Calculated properties

An antimony substitutional on arsenic (Sb_As) in trigonal Al4P3As (P3m1, no. 156) (1 in 4) was studied in r2SCAN, where its ΔE_sub equals 1.33 eV.
A manganese substitutional on bismuth (Mn_Bi) (site 2 of 2) in rhombohedral BaBiO3 (R-3, no. 148) (1 in 6) was studied in r2SCAN, where its ΔE_sub equals -2.25 eV.
N substituting for O (site 2 of 3) in CsTaP2O8 (C2/m) (1 in 24) was studied in r2SCAN, where its ΔE_sub equals 5.46 eV.
Within HSE06, a sodium substitutional on mercury (Na_Hg) in cinnabar-type HgTe (1 in 12) (remark: doubtful: it includes the strain energy of another functional's geometry) is found to have a ΔE_sub of -0.33 eV.
Ag substituting for Ca in CaMgSc4O8 (R3m) (1 in 4) was studied in r²SCAN+rVV10, where its ΔE_sub equals 6.75 eV.
Within r2SCAN, As substituting for Ge in Ge2N2O (Cm) (1 in 12) is found to have a ΔE_sub of 3.13 eV.
Ta substituting for Hf in Hf2Zr3Sb3 (P63/mcm) (1 in 8) was studied in HSE06, where its ΔE_sub equals 0.67 eV.
Au substituting for Cu in NiCu2Al3 (P4/mmm) (1 in 8) was studied in HSE06, where its ΔE_sub equals -0.10 eV.